DFT results

cubic Ag7 Ir1 (space group Fm-3m, #225) (+3% biaxial strain in the (001) plane) was studied in BEEF-vdW, where its density of states within about 0.2 eV of the Fermi energy equals 0.381 states/eV per atom, its strain energy per atom equals 6.841 meV per atom and its average of the two in-plane principal stresses (tension taken as positive) equals 1.818 GPa.